Simulation summary

## reaction Al(N(CH3)2)* → Al* + N(CH3)2* on Al-terminated γ-TiAl(110)
harmonic transition-state theory on r2SCAN+rVV10//rev-vdW-DF2 results
remark: the same calculation in rev-vdW-DF2 missed its lab check on barriers; the slab's lower magnetic state isn't used
log₁₀ of the forward rate constant kf (s⁻¹) at 200 °C: 1.8
log₁₀ of the forward rate constant kf (s⁻¹) at 300 °C: 3.9
log₁₀ of the forward rate constant kf (s⁻¹) at 400 °C: 5.4
300 °C reverse rate constant per site at unit coverages, log10(k/s⁻¹): 8.4

## 4H-SiC, pair made of a B substitutional on C and a C vacancy, 4H polytype, charge +1, on the C site with 4 Si at 1.89 Å, atom: Si with 2 C at 1.85 to 1.86 Å and 1 B at 1.87 Å, 1.9 Å from the defect
r2SCAN ΔSCF results
remark: such values missed their lab check; the frozen core may make Si's shifts 10 to 20% too large
Si 2p binding energy shift with respect to the corresponding site in the pristine bulk: -0.15 eV
Si 2p core-level shift with respect to the site-averaged pristine bulk value: -0.13 eV
Si 2p BE shift due to initial-state effects, relative to the same lattice site in the pristine bulk: 0.27 eV
final-state relaxation contribution to the Si 2p BE shift from the perfect-lattice value at the same site: -0.42 eV

## the gas-phase reaction TaCl3(NH2)2 → TaCl2(NH2)2 + Cl
a collision-limit estimate on ωB97M(2)//PBE0-D3(BJ) results
remark: not checked against measurements
upper limit of log10 k∞ (k∞ in s⁻¹) at 200 °C: -26.0
upper limit of log10 k∞ (k∞ in s⁻¹) at 300 °C: -18.5
upper limit of log10 k∞ (k∞ in s⁻¹) at 400 °C: -13.2

## Cu on Ni's site in amorphous Ni55W45, mean over sites
RPBE on r2SCAN geometries results
remark: not checked against measurements; a learned potential made the glass
E_sub (vs. bulk Cu and bulk Ni): 0.55 eV